Simulation summary

| Formula | Space group | Case | Functional | Remark | Result |
|---|---|---|---|---|---|
| Ag2CuSbSe4 | I-42m | - | PBEsol | - | cell volume per atom 25 A^3/atom |
| Sn<sub>2</sub>Pb<sub>3</sub>S<sub>3</sub>Te<sub>2</sub> | Cm | - | HSE06 | - | calculated widest band gap in the vicinity of the Fermi level 0.982 eV; calculated gap between the highest occupied and lowest unoccupied levels 0.982 eV |
| PdRb<sub>2</sub>F<sub>6</sub>(111) slab | Fm-3m | 4.9 Å thick | r2SCAN | - | VBM depth below vacuum 7.3 eV |
| BiCaO<sub>2</sub>Cl | P2<sub>1</sub>/m | - | sX-LDA | - | calculated smallest direct gap 4.692 eV |
| Zr6MnIn2 | P-62m | - | r2SCAN-L | - | cell volume per atom 22 A^3/atom |
| delafossite AgAlO2 | R-3m | Co substituting for Al, 1 in 16 | PBEsol | - | ΔE<sub>sub</sub> 4.8 eV |
| Zr<sub>8</sub>CN<sub>2</sub> | C2/m | - | r2SCAN | - | E<sub>form</sub> -0.9 eV atom⁻¹ |
| Ti<sub>2</sub>CaSrO<sub>6</sub>(100) slab | I-42m | 5.4 Å thick | LDA+U | doubtful: it includes the strain energy of another functional's geometry | surface energy γ 1.3 J/m² |